| formula | case | method | result |
|---|---|---|---|
| ZrO₂, polar orthorhombic phase (Pca21) | (001) thin film under -3% biaxial strain | r2SCAN+rVV10 | average QTAIM atomic charge of Zr 2.68 e; average QTAIM atomic charge of O -1.34 e |
| non-polar orthorhombic (Pbcn) HfO2 with Zr on 75% of the cation sites, with the dopants filling adjacent cation planes in turn, normal to the polar phase's b axis | Zr₂₄Hf₈O₆₄ supercell, zero stress | r2SCAN+rVV10 | average QTAIM atomic charge of Zr 2.70 e; average QTAIM atomic charge of Hf 2.73 e; average QTAIM atomic charge of O -1.36 e |
| N-doped m-ZrO₂ (P21/c), 3.12% of anion sites substituted, with 1.56% compensating O vacancies | lattice-matched to the (111) plane of the polar phase at +2% biaxial strain, in its own lowest-energy orientation, Zr₃₂O₆₁N₂ supercell | r2SCAN+rVV10 | average QTAIM atomic charge of Zr 2.66 e; average QTAIM atomic charge of N -1.68 e; average QTAIM atomic charge of O -1.34 e |